[r2SCAN] In4P2AsSb (I-42m): a = 6.121 Å, c-axis lattice parameter = 12.22 Å
[r2SCAN] monoclinic CuInSTe (Cc, monoclinic), Br substitutional on Te, substituted fraction x = 1/8: a = 8.302 Å, lattice parameter b = 8.339 Å, c-axis lattice parameter = 7.184 Å, average distance from the dopant site to its 4 nearest neighbors = 2.872 Å, change in cell volume per atom = 0.671 %
[r2SCAN] rhombohedral SrCaLa2In4 (R-3m, rhombohedral), Sn substitutional on In (14-fold site), substituted fraction x = 1/16: a = 5.587 Å, c-axis lattice parameter = 27.46 Å, average distance from the dopant site to its 14 nearest neighbors = 3.686 Å, change in cell volume per atom = -0.121 %
[r2SCAN] trigonal InAl4BAs6 (P3m1, trigonal), S substitutional on As (site 4 of 6), substituted fraction x = 1/24: a = 3.971 Å, c-axis lattice parameter = 19.55 Å, average distance from the dopant site to its 4 nearest neighbors = 2.510 Å, change in cell volume per atom = -0.315 %